With DFT-LDA, we obtain for the (001) surface of ScAlO3 perovskite (Pnma) (5.0 Å film) a valence band maximum below the vacuum level of 6.3 eV. Calculations on a neutral Zr vacancy in Zr2CS MAX phase (P63/mmc) (32-atom cell, from the pure elements) with MACE-MPA-0 (machine-learned potential) yield an E_f of 3.9 eV.